compound  symmetry  functional  result
monoclinic RhPd5Pt4  C2/m  r2SCAN meta-GGA  nearest neighbours (Pd–Pt) 2.74 Å; nearest neighbours (Rh–Pd) 2.74 Å; nearest neighbours (Pd–Pd) 2.75 Å; nearest neighbours (Pt–Pt) 2.75 Å
KAgSeO4  P31c  r2SCAN meta-GGA  nearest neighbours (Se–O) 1.64 Å; nearest neighbours (Ag–O) 2.31 Å; nearest neighbours (K–O) 2.82 Å